Computed values

crystal  case  method  result
aqueous [Ta(C2O4)(OH)3(H2O)]  octahedral, singlet, ligand bound by 2 carboxyl O; ligand, in any protonation state: oxalate  B3LYP-D4/C-PCM with 12 explicit outer waters  mean tantalum–carboxyl oxygen bond length 2.103 Å; d_avg(Ta–OH) 1.900 Å; average Ta–OH₂ bond length 2.272 Å; H-bond count with outer waters (solute as donor) 4; number of H-bonds accepted from outer-shell waters 6
[Ta(C₇H₃NO₄)(OH)₃(H₂O)](aq)  pentagonal bipyramidal, singlet, ligand bound by 2 carboxyl O and 1 ring N; ligand, in any protonation state: dipicolinate  B3LYP-D4/C-PCM with 12 explicit outer waters  mean tantalum–carboxyl oxygen bond length 2.154 Å; average Ta–N bond distance to the ligand ring 2.295 Å; d_avg(Ta–OH) 1.943 Å; average Ta–OH₂ bond length 2.193 Å; H-bond count with outer waters (solute as donor) 5; number of H-bonds accepted from outer-shell waters 5
[Ta(C₂F₃O₂)(OH)₄(H₂O)](aq)  octahedral, singlet, ligand bound by 1 carboxyl O; ligand, in any protonation state: trifluoroacetate  B3LYP-D4/C-PCM with 12 explicit outer waters  mean tantalum–carboxyl oxygen bond length 2.206 Å; d_avg(Ta–OH) 1.922 Å; average Ta–OH₂ bond length 2.283 Å; H-bond count with outer waters (solute as donor) 5; number of H-bonds accepted from outer-shell waters 6